First-principles data

- orthorhombic O₃SiZn (No. 63): r2SCAN+D3(BJ) (remark: doubtful: it includes the strain energy of another functional's geometry) E_f -2.19 eV atom⁻¹ [experimental value: O3SiZn (phase not stated): formation enthalpy = -306.95 kcal/mol (298 K)]